Computed values

We ran r2SCAN+D3(BJ) on AlPSe [P2₁/m, no. 11] and found that its hole mass (harmonic mean over directions) is 0.885 m_e, its shear modulus (Hill average) is 12.36 GPa, its Young's modulus (Hill average) is 31.38 GPa and its Poisson's ratio (Hill average) is 0.270.